Calculated properties

We ran GGA-PBEsol on Zr2WAl in P4/mmm (on the lattice of Ti2WAl) and found that its elastic stiffness constant C13 is 197.8 GPa, its elastic stiffness constant C33 is 308.3 GPa, its elastic stiffness constant C44 is 103.6 GPa, its Poisson's ratio (Voigt–Reuss–Hill average) is 0.344, its v_L (polycrystal) is 5.907 km/s and its speed of sound (shear waves, polycrystal) is 2.879 km/s.
When FeIr4In3 in P4/mmm is calculated with r²SCAN, the DOS within ~0.2 eV of E_F is 0.359 states/eV per atom, the near-E_F spin polarization is -29.62 %, the largest local spin magnetic moment μ_spin is 3.515 Bohr magnetons and the orbital moment of the most magnetic element is 0.102 Bohr magnetons.
When YCuGe in P-6m2 is calculated with r²SCAN (remark: doubtful: it relaxed to a cell whose proportions differ from the given one's by over 8%), the volume is 19.4 A^3/atom.
When InTlSc2Se4 in P2/m is calculated with SG4, the E_form is -1.18 eV atom⁻¹.
When BiSc3Se2 in Immm (lattice fixed to that of Sc3BiTe2) is calculated with r²SCAN, the average nearest-neighbor distance is 2.893 Å and the average distance from the Se site to its 6 nearest neighbors is 2.931 Å.
When Pt6TiCd in P4/mmm is calculated with r²SCAN, the volume is 15.6 A^3/atom.
We ran HSE on LiRb2AsF6 in Fm-3m and found that its volume is 15.0 A^3/atom.
When La4ScSbSe2 in P2/m (on the lattice of La4BiSbSe2) is calculated with HISS, the DOS within ~0.2 eV of E_F is 0.574 states/eV per atom.
We ran HSE on NiAs-type SnIr (biaxial ε_∥ = +0.75%, (11-20) plane) and found that its calculated band gap is 0.00 eV.
When YSc2ZnN in P4/mmm is calculated with GGA-PBEsol (remark: without LO-TO splitting), the highest phonon wavenumber at q = 0 (without LO–TO splitting) is 457 cm^-1.
When YB6 in Pm-3m is calculated with r²SCAN, the volume is 9.8 A^3/atom.
We ran mBJ on SrCaLa2Ag2Se6 in Pm and found that its calculated band gap is 1.85 eV.
When Ga2Np in Fd-3m is calculated with GGA-PBEsol, the incompressibility is 96 GPa.
We ran rev-vdW-DF2 on Ga2ZnSiO6 in P-6m2 and found that its volume is 10.7 A^3/atom.
When HgCd4Se2Te3 in R3m is calculated with PET-OMAD-S (machine-learned potential), the volume is 31.8 A^3/atom.
When CuPdTi4 in I422 is calculated with revTPSS, the DOS within ~0.2 eV of E_F is 1.423 states/eV per atom.
When C10H9NO2 in P21 (under 4 GPa pressure) is calculated with r2SCAN+D3(BJ), the a-axis length is 7.186 Å, the b is 3.789 Å, the unit-cell edge length c is 12.84 Å, the D_calc is 1.674 g/cm³, the average nearest-neighbor distance is 1.146 Å and the minimum first-shell distance around O is 1.209 Å.
When Ba7Bi3O2 in I4/mmm is calculated with GGA-PBEsol, the calculated band gap is 0.00 eV.
When UIrSi in Pnma is calculated with LDA+SOC, the DOS within ~0.4 eV of E_F is 1.804 states/eV per atom, the largest local spin magnetic moment μ_spin is 0.499 Bohr magnetons and the magnitude of the largest atomic orbital magnetic moment is 0.568 Bohr magnetons.
We ran PET-OMat-S (machine-learned potential) on PtRh5 in P-62m (remark: without LO-TO splitting) and found that its highest phonon wavenumber at q = 0 (without LO–TO splitting) is 231 cm^-1.
We ran r²SCAN on Mg2Fe2Ge2N in C2/m and found that its a-axis length is 10.40 Å, its b is 3.731 Å, its unit-cell edge length c is 6.479 Å, its D_calc is 5.362 g/cm³, its average nearest-neighbor distance is 2.078 Å and its cell angle beta (conventional cell) is 128.1 degrees.
We ran GGA-PBEsol on Al2CoIr2ReTi2 in P-4m2 and found that its volume is 13.6 A^3/atom.
When Sn3GeSi2 in I-4m2 is calculated with HSEsol, the calculated band gap is 0.80 eV.
We ran HSE on Nb2GaC (niobium gallium carbide) in R-3m and found that its E_form is -0.59 eV atom⁻¹.